First-principles data

NbW2TiC4 (#35)
functional: DFT-HSE06
E_form: -0.14 eV per atom

ZnAlSbS (#160)
functional: DFT-PBEsol
E_form: -0.39 eV per atom

ScGaN2 (#25)
functional: DFT-r2SCAN
E_form: -1.14 eV per atom

LaZn2Al2 (#123)
functional: DFT-r2SCAN
E_form: -0.47 eV per atom

WPt8 (#139)
functional: DFT (LDA)
E_form: -0.22 eV per atom

Mn5Si (#155)
functional: WC
E_form: -0.17 eV per atom

Cu3Rh4Ge2 (#164)
functional: MACE-MPA-0 (machine-learned potential)
E_form: -0.29 eV per atom

TiRuSi (#107)
functional: RPA@r²SCAN
E_form: -0.56 eV per atom

In3BP2As2 (#38)
functional: DFT-r2SCAN
E_form: -0.07 eV per atom

Mg4SSeTe2 (#156)
functional: DFT-PBEsol
E_form: -1.03 eV per atom

NiCoSe2 (#166)
functional: DFT-PBEsol
E_form: -0.01 eV per atom

Sc3Ir2Ga (#123)
functional: DFT-HSE06
E_form: -1.05 eV per atom

Mg2PdIn (#123)
functional: DFT-r2SCAN
E_form: -0.40 eV per atom

YHTeSe (#6)
functional: vdW-DF2
E_form: -0.99 eV per atom

LaInOSe2 (#129)
functional: MACE-MPA-0 (machine-learned potential)
E_form: -1.87 eV per atom

AgAu3In8 (#221)
functional: PET-OMAD-S (machine-learned potential)
E_form: -0.19 eV per atom